First-principles data

Formula & Space group & Method & Theoretical band-gap energy [eV] \\
\hline
GaMn2Si & Cmmm, #65 & PBEsol+DMFT & 0.00 \\
Pt2TaV & Fmmm, #69 & DFT-HSE06 & 0.00 \\